First-principles data

Formula & Symmetry & Case & Functional & Remark & Result \\
\hline
indium zinc oxide (amorphous, 2 In per 1 Zn) & - & O atom (bonded to 2 In and 1 Zn; to 3 In and 1 Zn without the defect; 1.77 Å from the defect) at interstitial H (charge +1; as a hydroxyl; nearest metals Zn at 2.4 Å, In at 2.6 Å, In at 2.7 Å, In at 2.7 Å and Zn at 3.0 Å) & DFT-r2SCAN & such values missed their lab check; a learned potential made the glass; includes a lasting rearrangement of the glass & ¹⁷O C_Q 4.12 MHz; ηQ 0.17 \\
α-quartz SiO₂ & P3₂21 & Zr substituting for Si adjacent to a vacant O site (ZrSi–VO), total magnetization (μB): 1 for q = +1, 0 for q = 0 & HISS + one-dimensional multiphonon theory with HSE06 coupling & one charge is never the lowest (negative U); such values missed their lab check badly, and real capture can be far faster & direct non-radiative multiphonon capture cross-section for holes at 300 K, defect initially in charge state 0 3.1e-21 cm² \\